compound	space group	system	functional	remark	average H–Sc bond length over 2 bonds to the defect H [Å]
cubic scandium(III) oxide	#206	vacancy-hydrogen pair (v_O–H_i), defect charge 0, C1 point symmetry	RPBE at r2SCAN's lattice	the H fills the vacancy	2.108